Formula; Case; Theory; Remark; Result
bare wurtzite ZnO(10-10); ordered monolayer of the phosphonic acid C4H11O3P (R-PO(OH)2 → RPO3H* + H*, R = butyl, H* on a surface anion); optB88-vdW on rev-vdW-DF2 geometries; "this kind of calculation missed its lab check; at one density or more, a proton has passed between the heads, so the equation gives their average form; at one density or more, protons moved, so the layer isn't quite the equation's product"; packing density with the lowest energy per molecule among 2.39, 2.98 and 3.98 2.39 molecules/nm²
amorphous In-Ga-O with In:Ga = 1:2; "O atom (bonded to 1 In and 2 Ga; 2.55 Å from the defect) at interstitial H (charge -1; as H on metal; nearest metals Ga at 1.5 Å, In at 3.0 Å, In at 3.0 Å, Ga at 3.1 Å and Ga at 3.2 Å)"; HSE06 on r²SCAN geometries; "such values missed their lab check; a learned potential made the glass; usually not the lowest form at this charge"; NQCC C_Q for ¹⁷O 5.29 MHz
Ru(COD)(CO)₃/O₃ thermal ALD process for Ru on Ru(0001); doses: 10 Pa for 2 s then 100 Pa for 10 s, with 5 s purges, cod: 1,5-cyclooctadiene; a mean-field microkinetic model on rev-vdW-DF2 (worse than guessing on published processes); "this model missed its lab check; the model has no sink for the precursor's carbon, so any that stays limits growth; no sign that the precursor is stable; rests on which adsorbates are assumed to crowd each other; the precursor may go on decomposing, so the real window may end far lower; the film may be impure"; atomic layer deposition window, upper temperature (scanned 50–400 °C) 400 °C
P42/nmc tetragonal HfO₂, Y on 6.25% of cation sites, compensating O vacancies on 1.56% of O sites; film constrained in plane to the (001) net of the polar phase, biaxially strained by -1%, own lowest-energy orientation, alloy modeled by one Hf₃₀Y₂O₆₃ SQS; r²SCAN; "the same calculation in r2SCAN+rVV10 missed its lab check; the tetragonal cell is distorted, and is tetragonal only on average; functionals disagree widely"; "orientationally averaged static dielectric constant, clamped cell 33.4; clamped out-of-plane static dielectric constant with the c axis lying in the film plane 38.9; lowest eigenvalue of the clamped static dielectric tensor 20.3; middle eigenvalue of the static dielectric tensor at fixed strain 33.1; largest principal static relative permittivity ε^S 46.8"